crystal; case; theory; remark; reaction energy of formation from gaseous NH3 and gaseous H2 [eV]; change in adsorption energy relative to the clean surface (positive = weaker binding) [eV]
N adatom on Ru(0001) already carrying 11.8 O atoms/nm²; 1.02 nm² cell; optB88-vdW//rev-vdW-DF2; the same calculation in rev-vdW-DF2 missed its lab check on clean surfaces; 1.05; 1.43